Calculated properties

Co8Ga (space group I4/mmm) was studied in PBEsol, where its volume equals 10.7 Å³ per atom. Within r2SCAN, Fe8GaSn5Ge2 (space group I4/mmm) is found to have a volume of 13.6 Å³ per atom.